First-principles data

Compound & Symmetry & System & Method & Remark & Mean electron effective mass [m_e] & expt. \\
\hline
InAl$_{5}$P$_{6}$ & Cm & - & DFT-r2SCAN & doubtful & 0.33 & - \\
AlTaCl$_{8}$ & P2 & - & DFT (LDA) & doubtful & 2.96 & - \\
Ba3AsPO8 & R3m & +4.5% uniaxial strain along [0001] & DFT-PBE & - & 0.49 & - \\
gamma-Si3N4 & Fd-3m & at 4 GPa & GFN1-xTB (tight binding) & - & 1.07 & Si3N4 (amorphous): electron mass 0.5 m_e (film, approximate value) \\
GeBi3SbTe7 & P3m1 & at 4 GPa & GLLB-SC & - & 0.06 & - \\
Si$_{2}$GeO$_{6}$ & C222 & (010) plane strained biaxially by -1% & DFT (LDA) & - & 0.55 & - \\
Ga2AlP3 & P3m1 & on the lattice of Ga2AlAs3 & DFT-PBEsol & - & 0.08 & - \\
Pb$_{8}$S$_{2}$Se$_{3}$Te$_{3}$ & Pmm2 & under uniaxial strain of +1% in the [001] direction & DFT-PBE & doubtful & 1.19 & - \\
SrPbZr2O6 & Pmm2 & - & DFT-PBE & doubtful & 1.24 & - \\
ordered Hf$_{0.5}$Zr$_{0.5}$Cl$_{4}$ & P2 & - & LAK & doubtful & 6.09 & - \\
Sr2TiSnO6 & P4/m & - & DFT-PBEsol & - & 0.47 & - \\
Cd$_{2}$Zn$_{6}$S$_{5}$Se$_{3}$ & P3m1 & - & DFT-PBE & - & 0.13 & - \\
tetragonal perovskite BaTiO$_{3}$ & - & - & DFT-PBE & - & 0.64 & electron mass 6.5 m_e (n-type) \\
MgSnO$_{2}$ & P2$_{1}$/m & +1% uniaxial deformation along [010], cell otherwise fixed & revPBE+D3(BJ) & - & 0.62 & - \\
ordered Ge$_{0.125}$Si$_{0.875}$ & R3m & (0001) plane strained biaxially by +1.6% & GFN1-xTB (tight binding) & doubtful: the gap is so narrow that the bands may be inverted & 0.32 & - \\
GaSc$_{5}$N$_{6}$ & P$\bar{6}$m2 & - & DFT-r2SCAN & - & 0.56 & - \\
Pb$_{2}$ZrTiO$_{6}$ & Fm$\bar{3}$m & - & DFT-r2SCAN & doubtful & 0.79 & - \\
AgBiF4 & R-3m & on the lattice of NaBiF4 & PBE+D3 & - & 0.80 & - \\
KLiH2Te2 & Pm, monoclinic & - & MS2 & - & 0.70 & - \\
vacancy-ordered double perovskite Cs$_{2}$TiCl$_{6}$ & - & at 6 GPa & DFT-r2SCAN & - & 1.98 & - \\
Pb$_{2}$CO$_{3}$Br$_{2}$ & P4/mbm & at 5 GPa & DFT-PBEsol & - & 0.51 & - \\
MgCd2Se3 & P21 & -1% uniaxial strain along [010] & mBJ & - & 0.22 & - \\
CaVAsO$_{6}$ & Cm & - & DFT-r2SCAN & doubtful & 4.61 & - \\
BeHgZn2Te4 & I-42m, no. 121 & - & DFT-PBE & - & 0.08 & - \\
Ba2BiTaO6 & Amm2 & - & DFT (LDA) & doubtful & 1.52 & - \\
Bi$_{2}$Te$_{3}$ & R$\bar{3}$m & (0001) plane strained biaxially by -2.25% & DFT (LDA) & - & 0.08 & unstrained Bi2Te3 (tetradymite, R-3m): electron mass 0.58 m_e (density-of-states) \\
ordered Sn$_{0.25}$Si$_{0.75}$O$_{2}$ & C2 & under uniaxial strain of +1.5% in the [010] direction & DFT-PBEsol & - & 0.76 & - \\
Mg2SnSiO6 & R3 & - & DFT-r2SCAN & - & 0.40 & - \\
CaMg$_{3}$H$_{8}$ & Immm & - & DFT-PBEsol & - & 0.61 & - \\
NaLiAl$_{2}$O$_{4}$ & C2/m & - & revPBE & - & 0.45 & - \\
Na$_{3}$LiBrCl$_{3}$ & Imm2 & - & DFT-PBE & - & 0.47 & - \\
MgCd2ZnO4 & P3m1 & - & r2SCAN+D4 & - & 0.17 & - \\